Simulation summary

Task: estimate the DFT (PBEsol) result for 3R-CaSi₂.
Answer: DOS near EF (about ±0.2 eV) 0.251 states/eV per atom, mean Fermi velocity ⟨vF⟩ 4.099 10⁵ m/s, free-carrier plasma energy averaged over all directions 2.430 eV, ωp (basal plane) 2.155 eV, c-axis unscreened plasma energy 2.903 eV and orientationally averaged ρλ figure of merit 37.91 10⁻¹⁶ Ω m²

Task: estimate the DFT (PBE) result for Pt₂Cu (P3̄m1, #164) (with the lattice vectors of Al₂Cu).
Answer: DOS near EF (about ±0.2 eV) 1.231 states/eV per atom and mean Fermi velocity ⟨vF⟩ 3.770 10⁵ m/s

Task: estimate the DFT (PBEsol) result for NbAl (I4₁/amd, #141).
Answer: DOS near EF (about ±0.2 eV) 0.547 states/eV per atom, mean Fermi velocity ⟨vF⟩ 4.373 10⁵ m/s, free-carrier plasma energy averaged over all directions 4.246 eV, ωp (basal plane) 3.581 eV, c-axis unscreened plasma energy 5.333 eV and orientationally averaged ρλ figure of merit 13.27 10⁻¹⁶ Ω m²

Q: What does DFT (PBE) give for ZrGa₃ (I4/mmm, #139) (with the lattice vectors of TiGa₃)?
A: The DOS near EF (about ±0.2 eV) is 0.267 states/eV per atom and the mean Fermi velocity ⟨vF⟩ is 7.396 10⁵ m/s.